First-principles data

compound & space group & system & theory & remark & result \\
\hline
SiH3 adsorbed on Si-terminated C54-TiSi2(111) precovered with 15.4 F per nm² & - & 1.36 nm² cell & optB88-vdW//rev-vdW-DF2 & the same calculation in rev-vdW-DF2 missed its lab check on clean surfaces; the surface itself rearranges; the layer rearranges into a lower form than its reference; the layer has a lower arrangement that the search missed; may include a further rebuilding of the surface & formation energy w.r.t. SiH$_{4}$(g) + H$_{2}$(g) 0.49 eV; coverage-induced change in adsorption energy from the clean surface (positive if weaker) 0.84 eV \\
4H-carborundum & - & defect pair of a substitutional magnesium impurity at the silicon site and a substitutional oxygen impurity at the carbon site, 4H polytype, charge -1, spin 1/2, on the hexagonal site of C and the quasi-cubic site of Si, about Cs symmetry, nucleus: C with 4 Si at 1.88 to 1.90 Å, 4.45 Å from the atom with the most spin & r2SCAN on HSE06 geometries & - & N↑ − N↓ in the atom's Voronoi cell 0.022 electrons \\
monoclinic zirconium oxide & P2$_{1}$/c, monoclinic & defect pair of a substitutional nitrogen impurity at the oxygen site and a substitutional silicon impurity at the zirconium site, charge -1, at a 4-fold site of O, C1 symmetry, local vibrational mode: the 2nd highest of 3 & RPBE at r2SCAN's lattice & its lab check passed, but had no case like this; may lie within the host's longitudinal optical band & harmonic frequency 808 cm-1 \\
reaction Ru(tmm)(CO)3* → Ru(tmm)(CO)2* + CO* on Ru(10-15) precovered with 8.9 CO per nm² & - & 1.69 nm² cell, tmm: trimethylenemethane & optB88-vdW//rev-vdW-DF2 & the same calculation in rev-vdW-DF2 missed its lab check on clean surfaces' barriers; the clean surface's value is doubtful & ΔE$_{a}$,app (covered − clean), with gas-phase reference states 2.04 eV \\
amorphous ternary oxide containing indium and zinc in a mole ratio of 1 to 2 & - & O atom (bonded to 1 In and 3 Zn; 2.99 Å from the defect) at an O vacancy (charge 0; the missing O was bonded to 4 Zn; nearest metals Zn at 1.4 Å, Zn at 1.6 Å, Zn at 1.7 Å, Zn at 2.3 Å and Zn at 3.1 Å) & HSE06 on r2SCAN geometries & such values missed their lab check; a learned potential made the glass & ¹⁷O quadrupolar coupling constant C_Q 2.07 MHz \\
acid hydrolysis of the Si–N bond in the silicon nitride cluster model Si(OH)$_{3}$-NHSiH$_{3}$ by H$_{3}$O⁺ in aqueous solution & - & no added explicit waters, c(etchant) = 1 mol dm⁻³, via an associative pathway & r2SCAN-D4/SMD//B3LYP-D4 & this method missed its lab check; with so few waters the barrier may be far off; ωB97M-V's Si-N barriers are far below those from measured etch rates & Gibbs energy of activation at 25 °C taken as the largest increase from the reactants or any preceding minimum 53.9 kJ/mol; per-bond log10 TST rate (rate in s⁻¹) for 1 M etchant at T = 25 °C 3.3 \\
Ge(111), with one H on each top Ge atom & - & etch step (*Ge)3Ge(CH3) + HF(g) → (*Ge)2GeF(CH3) + *GeH (HF breaking the Ge-Ge back bond), 1.25 nm² cell & ωB97M-V//r2SCAN+rVV10 & r2SCAN+rVV10 missed its lab check on barriers & E$_{a}$ from the adsorbed state 2.22 eV; E$_{TS}$ − E$_{separated}$ reactants 2.08 eV; energy barrier for the back reaction 1.52 eV \\
a Si vacancy with N in place of C beside it near the interface of nitrided SiO2 on the polar faces of 4H-SiC & - & 3.2 Å into the 4H-SiC from interface 1, the Si face, (0001), of 4H-SiC against nitrided SiO2 & HISS & one site in one model; the defect moves or rebonds away from this site; includes a wider rearrangement of the stack; its rebonding leaves an atom further out short of a bond; the same calculation in HSE06 missed its lab check & +3/+2 CTL referenced to the 4H-SiC VBM 0.50 eV; +2/+1 CTL referenced to the 4H-SiC VBM 0.81 eV \\
bixbyite indium sesquioxide & - & defect pair of a substitutional silicon impurity at the indium site and a substitutional zinc impurity at the indium site, charge state +1, total spin 1/2, In sites with CN = 6 (avg. In–O 2.19 Å) and CN = 6 (avg. 2.19 Å), point group ≈ C1 & PBEsol on HSE06 geometries & a lower, rearranged state exists & total spin-up minus spin-down population of the In atoms -0.01 electrons; total spin-up minus spin-down population of the O atoms 1.01 electrons; total spin-up minus spin-down population of the Si atoms -0.01 electrons; total spin-up minus spin-down population of the Zn atoms 0.00 electrons \\
single Au atom adsorbed on the Cu(110) surface at a biaxial tensile strain of 1.5% & - & - & transition-state theory on RPBE with r2SCAN+rVV10's prefactor & not checked against measurements & per-path rate constant for hopping in the direction with the second-lowest barrier at 25 °C 0.028 s⁻¹; per-path rate constant for hopping in the direction with the second-lowest barrier at 100 °C 17 s⁻¹; per-path rate constant for hopping in the direction with the second-lowest barrier at 250 °C 26000 s⁻¹; per-path rate constant for hopping in the direction with the second-lowest barrier at 400 °C 1.5e+06 s⁻¹ \\
α-Ga2O3 & R-3c & Fe on Ga's site, charge +2, 3 unpaired electrons & DFT (PBEsol) & - & Fe self-force constant along the softest principal axis 27.8 eV/Å²; middle eigenvalue of the on-site force-constant matrix of Fe 31.5 eV/Å²; on-site IFC of Fe (stiffest axis) 31.5 eV/Å² \\
amorphous In-Ga-Zn-O (In:Ga:Zn = 3:1:2) & - & O atom (neighbours Ga at 1.85 Å (which has 3 O), Zn at 1.99 Å (4 O), In at 2.22 Å (6 O); 2.9 Å from the defect) at an O vacancy with one H 3.6 Å away (charge 0; as H on metal; the missing O was bonded to 3 In and 1 Ga; the metals nearest to the vacant site are Zn at 1.7 Å, Ga at 1.8 Å, In at 2.5 Å, Zn at 2.9 Å and Zn at 3.5 Å) & HSE06 on r2SCAN geometries & a learned potential made the glass; this form is never the stable one in HSE06 & s-projected atomic spin population (PAW sphere) 0.006 electrons; n$_{p}$↑ − n$_{p}$↓ within the atomic PAW sphere 0.052 electrons \\
tetragonal rutile stannic oxide & - & nitrogen interstitial defect, at the energy minimum of the migration path & r2SCAN meta-GGA & a rival form or path lies close; the supercell may bias an open shell's anisotropy; not checked against measurements & minimum principal component of the elastic dipole tensor, charge state +1, Fermi level at the valence band maximum (positive for expansion) -2.2 eV; intermediate principal component of the defect elastic dipole in charge state +1, Fermi energy at the valence-band maximum, positive for a defect that expands the host 14.9 eV; highest principal component of the elastic dipole tensor, P$_{max}$ (charge state +1, Fermi level at the valence band maximum, positive for expansion of the host) 23.9 eV \\
am-InGaZnO$_{4}$ with a surface OH concentration of 6.9 per nm² & - & surface Ga atom (bonded to 3 O, and to N of the adsorbate; 1.3 Å below the adsorbate-free surface's top heavy atom) beside the adsorbed product of the step O-Sn(iPr)(NMe2)2* + H2O → O-Sn(iPr)(NMe2)(OH)* + HNMe2 (earlier: Sn(iPr)(NMe2)3 binds at O-H and loses NMe2 as HNMe2), areal coverage of 0.86 per square nanometer & HSE06 ΔSCF on r2SCAN+rVV10 geometries & its lab check passed, but had no case like this; one small patch, and a learned potential made the glass; the surface is metastable, as it has a lower form; the product may have lower forms & XPS chemical shift of Ga 2p3/2 from the substrate component 0.44 eV \\
oxygen vacancy near the interface between Al$_{2}$O$_{3}$ and In-terminated InP(001) & - & 3.3 Å into the amorphous Al2O3 from interface 2, the lower cation-terminated (001) face of InP against Al2O3, at a site bonded to 3 Al & HSE06 hybrid DFT & one site in one model; a metastable level; this method missed its lab check & Fermi level position above the InP VBM where the stable charge state changes between +1 and 0 0.96 eV; thermodynamic transition level (+1/0), energy below the conduction band edge of InP 0.36 eV; (+1/0) charge transition level above the VBM of amorphous Al$_{2}$O$_{3}$ 2.42 eV; CTL (+1/0) depth below the a-Al$_{2}$O$_{3}$ CBM 3.02 eV \\
WSi2 & I4/mmm & interstitial P, most stable site, P next to 4 Si and 3 W, host Si displaced off the lattice sites, P taken from P2 gas & PBEsol on rescaled r2SCAN geometries & not checked against measurements & dissolution energy neglecting zero-point vibrations 5.22 eV; energy of solution corrected for zero-point vibrations using r2SCAN frequencies 5.28 eV \\
fluorinated ($\bar{1}$11)-oriented slab of monoclinic HfO$_{2}$ with 18.3 × 10¹⁴ fluorine atoms per cm² & - & ligand transfer F* + In(CH3)3 → CH3* + InF(CH3)2, which hands CH3 to a top Hf atom (originally bonded to 5 F and 3 O), A = 1.31 nm² per surface cell & r2SCAN+rVV10 & this method missed its lab check on barriers; a barrierless path may exist; a lower path may exist; the starting site has a lower form; the surface is metastable, as it has a lower form & E$_{a}$ from the adsorbed state 0.47 eV; E$_{TS}$ − E$_{separated}$ reactants -0.17 eV; backward barrier from the adsorbed product state 0.80 eV \\
amorphous In-Ga-Zn-O (In:Ga:Zn = 1:3:6) & - & O atom (neighbours Zn at 1.94 Å (which has 3 O), Ga at 1.94 Å (4 O), Ga at 1.97 Å (4 O), Zn at 2.37 Å (4 O); 2.0 Å from the defect) at an O vacancy (charge +2; the missing O was bonded to 2 Ga and 1 Zn; nearest metals Ga at 1.6 Å, Ga at 2.0 Å, Zn at 2.4 Å, Ga at 3.3 Å and Zn at 3.3 Å), broadened by 1 eV, energy scale aligned to the experimental peak of ZnO & r2SCAN with half a core hole & not checked against measurements; a learned potential made the glass; includes a lasting rearrangement of the glass & O K-edge absorption cross section at the 1st of 2 peaks 1.09 Mb; absolute height of the 2nd of 2 peaks in the oxygen K-edge absorption spectrum 1.18 Mb \\
polar orthorhombic (Pca21) HfO2 with N on 3.12% of the anion sites and compensating vacancies on 1.56% of the O sites & - & (111) film at 0% biaxial strain, Hf32O61N2 cell, uniform polarization reversal with the polar and spacer layers swapping roles & r2SCAN+rVV10 & not checked against measurements & end-point energy difference of the switching path (final minus initial) at fixed dopant arrangement 32.2 meV per formula unit; ½ΔP on switching, c-axis component 51.7 μC/cm2; spontaneous polarisation normal to the film surface, P$_{s}$,⊥ 30.1 μC/cm2 \\
amorphous In-Ga-Zn oxide (In:Ga:Zn = 3:2:1) & - & O atom (bonded to 2 In and 1 Ga; to 2 In and 2 Ga without the defect; 2.98 Å from the defect) at an O vacancy holding one H (charge +1; as H on metal; the missing O was bonded to 1 In, 1 Ga and 2 Zn; nearest metals Ga at 1.9 Å, Zn at 2.3 Å, In at 2.5 Å, Zn at 2.6 Å and Ga at 3.2 Å) & r2SCAN meta-GGA & not checked against measurements; a learned potential made the glass; includes a lasting rearrangement of the glass; without the cell's charged background, about 0.2 eV higher per unit of positive charge; with the core hole its sign may differ & initial-state oxygen 1s core-electron binding energy minus its mean value in the film without defects -0.05 eV; initial-state O 1s core-level binding energy shift relative to the same atom in the defect-free structure -0.79 eV \\
amorphous In-Ga-Zn-O (In:Ga:Zn = 1:2:1) & - & O atom (neighbours Ga at 1.86 Å (which has 4 O), Ga at 1.87 Å (5 O), Zn at 2.13 Å (4 O), In at 2.57 Å (7 O); 2.49 Å from the defect) at interstitial H (charge -1; as H on metal; nearest metals Zn at 1.7 Å, Ga at 1.9 Å, Zn at 2.4 Å, Ga at 2.5 Å and In at 3.4 Å) & HSE06 ΔSCF on r2SCAN geometries & not checked against measurements; a learned potential made the glass; usually not the lowest form at this charge; without the cell's charged background, about 0.2 eV higher per unit of positive charge & E$_{B}$(O 1s) − ⟨E$_{B}$(O 1s, defect-free film)⟩ -0.47 eV \\
gas-phase ligand exchange Cu(acac)2 + Al(CH3)3 → Cu(acac)(CH3) + Al(acac)(CH3)2 & - & acac: acetylacetonate & transition-state theory with Eckart tunneling on ωB97M-V//ωB97X-D3(BJ) & not checked against measurements; overstated, as the saddle lies below the reactants & log10 of the high-pressure-limit rate constant (cm³ molecule⁻¹ s⁻¹) at 100 °C -15.5; log10 of the high-pressure-limit rate constant (cm³ molecule⁻¹ s⁻¹) at 200 °C -15.6; log10 of the high-pressure-limit rate constant (cm³ molecule⁻¹ s⁻¹) at 300 °C -15.5; log10 of the high-pressure-limit rate constant (cm³ molecule⁻¹ s⁻¹) at 400 °C -15.5 \\
added Ir atom in a-Hf$_{2}$Si$_{2}$O$_{5}$N$_{2}$ & - & lowest-energy site per supercell, averaged over supercells & r2SCAN+rVV10 on r2SCAN geometries & not checked against measurements; a learned potential made the glass & transition level (+/3+) above E$_{v}$ 0.74 eV; donor level (0/+) above E$_{v}$ 1.56 eV; acceptor level (-/0) above E$_{v}$ 1.89 eV \\
GaP (F-43m) with Zn replacing 3.12% of the Ga atoms (7.7×10²⁰ cm⁻³) & - & periodically doped with neutral impurities, r2SCAN cell parameters from before doping, excluding SOC & LAK on r2SCAN geometries & not checked against measurements & hole Fermi energy E$_{v}$ − E$_{F}$ of the undoped host at equal hole density in the rigid-band approximation 0.208 eV; rigid-band DOS at E$_{F}$ of the host at the same p-type carrier concentration 5.7e+21 per eV per cm³ \\